crystal & system & method & remark & result \\
\hline
single Pb atom on free-standing graphene with a six-atom vacancy (one ring removed) whose 6 edge atoms are each terminated by one F & - & HSE06+rVV10 on r2SCAN+rVV10 geometries & the same calculation in r2SCAN+rVV10 missed its lab check & transition-state energy for penetration relative to the free atom 0.63 eV; transition-state energy of through-layer migration, adatom on the pristine layer as reference 1.09 eV \\
a free-standing (110) film of 10 cation layers cut from zinc blende (F-43m) ZnO & indexed on a 4.5 × 4.5 × 4.5 Å cell, 2×2 cell, with 3 H2O taken up on each face per 58 Å² cell & r2SCAN on r2SCAN+rVV10 geometries & not checked against measurements; sensitive to the arrangement of H & magnitude of the vacuum potential step across the slab 0.00 eV \\
interfacial B interstitial in the coincidence cell of tetragonal MoSi2(110) on N-terminated WC-type TaN(0001) & area per solute 0.71 nm², supercell with 4:9 surface cells, rotation angle 0.1°, in-plane strains in TaN of 2.8% and 2.5% & RPBE & the same calculation in r2SCAN missed its lab check; an idealized interface, with no sites tried inside the TaN; the fracture surfaces are metastable & ΔW_sep per solute atom (Rice-Wang), solute on the TaN fracture surface, negative for embrittlement -0.36 eV \\
Si(001)–SiO2 interface subjected to a biaxial compression of 1.5% & Si atom (bonded to 4 Si at 2.34 to 2.58 Å; 2.1 Å from the defect's centre; 6.3 Å into the Si from the interface) at a Si vacancy (charge -1; spin moment 1 μB; 7.7 Å into the Si from the interface) in a stack & PBEsol ΔSCF on HSE06 geometries & atoms' shifts narrowly missed their lab check; one small model of the interface; the mean of any spin-split line; the frozen core made Si's shifts 12% too large in test molecules; not converged with the cell's size & defect-induced shift in the Si 2p binding energy of the same atom -0.61 eV \\